Computed values

TASK run on an O vacancy with added H near the interface of monoclinic HfO2(001) on amorphous SiO2, 0.7 Å into the monoclinic HfO2 from interface 1 (remark: one site in one model; includes a wider rearrangement of the stack; its rebonding leaves an atom further out short of a bond; the same calculation in HSE06 missed its lab check) finished: (+1/-1) charge transition level above the VBM of monoclinic HfO2 = 4.43 eV